Calculated properties

Compound, Space group, Case, Theory, Remark, Result
Nb5B2P, I4/mcm, -, GGA-PBEsol, -, elastic stiffness coefficient c33 431.6 GPa; elastic stiffness coefficient c44 180.8 GPa; Hill-averaged Poisson ratio 0.221
MgAl2B6, P6/mmm, "(10-10) surface, 4.5 Å film", r²SCAN, -, average DOS within approximately ±0.2 eV of the Fermi level 0.338 states/eV per atom
Nb2Pt3S8Se2, P-3m1, "As_Se defect, sublattice concentration 1/6", LDA, doubtful: it includes the strain energy of another functional's geometry, substitutional energy 0.60 eV
Ta2MoZnGa, Pmc21, -, BLYP, doubtful: it includes the strain energy of another functional's geometry, formation energy referenced to the P4/mbm phases of Ta2MoGa2 and Ta2MoZn2 -29.84 meV per atom
Y2Pd5Ag, I4/mmm, "neutral Y_Ag defect, periodic cell with 32 atoms", r2SCAN+SOC, -, average DOS within approximately ±0.4 eV of the Fermi level 0.277 states/eV per atom
AuSn2Sb, R-3m, "neutral Au-on-Sn antisite, 28-atom cell, from the pure elements", r²SCAN, -, energy of formation 0.24 eV
(100)-oriented Fr2SnI4 surface, I4/mmm, film thickness 12.3 Å, MS0, doubtful: it includes the strain energy of another functional's geometry, γ_surf 0.06 J m-2
BaMg2MnSe4, P21/m, "neutral v_Mn defect, periodic cell with 32 atoms", PBEsol+DMFT, -, maximum dynamically screened moment of a d shell in the paramagnetic state 4.485 μB; largest instantaneous d-shell moment m_inst 4.547 μB